Simulation summary

Task: estimate the r²SCAN result for Rb2AgTlI4 (P2/m).
Answer: wavenumber of the lowest-lying optical phonon at the Brillouin zone centre (negative if imaginary) -35.60 cm-1

Task: estimate the GGA-PBEsol result for La2LiCuSi2 (P-6m2).
Answer: wavenumber of the lowest-lying optical phonon at the Brillouin zone centre (negative if imaginary) -31.44 cm-1